DFT results

| Compound | Symmetry | System | Method | Remark | Result |
|---|---|---|---|---|---|
| Ta3NbW2C3 | P3m1 | neutral W vacancy (site 1 of 2), 36-atom cell, from the pure elements | PET-OMAD-S (machine-learned potential) | - | defect formation energy 2.4 eV |
| ordered Sn₀.₅Ge₀.₅ | No. 166 | Al replacing Sn (next to 4 Ge), 1 out of 16 | r2SCAN | - | substitution energy -0.3 eV |
| Sr4 Zn1 | No. 139 | - | r²SCAN+rVV10 | - | density of states within about 0.4 eV of the Fermi level 1.030 states/eV per atom |
| Ag4 Se5 Sn2 | No. 166 | (101̄1) face, 3.6 Å slab | SCAN+rVV10 | - | work function 5.6 eV |
| InGaAs2 | Pmc21 | - | HSE06 | - | energy of formation -0.4 eV per atom |
| TiNiAl2 | P4/mmm | (110) surface, 4.0 Å film | LDA | doubtful: it includes the strain energy of another functional's geometry | surface energy 2.0 J/m² |
| Cs2 S2 Se1 | No. 36 | - | PBEsol | - | volume 33 Å³ per atom |
| Se1 Si1 Y2 | No. 166 | (112̄0) face, 10.1 Å slab | mBEEF | - | density of states within about 0.2 eV of the Fermi level 0.485 states/eV per atom |
| Ge1 Nb4 Se8 | No. 216 | - | r2SCAN | - | energy of formation -0.9 eV per atom |
| Ga1 Mg1 Pd2 | No. 123 | Cd replacing Ga, 1 out of 8 | PET-MAD-S 1.6 (machine-learned potential) | doubtful: it relaxed to a cell whose proportions differ from the given one's by over 8% | substitution energy 0.3 eV |
| O5 Sr2 Zn3 | - | thin (010)-oriented layer, about 8 Å thick, orientation given in the ordered crystal's axes, with magnesium in place of the outermost zinc | PBEsol | - | ionization potential 4.3 eV |
| Au1 Ba2 P1 | No. 225 | (110) face, 16.5 Å slab | HSE03 | - | calculated band gap 0.8 eV |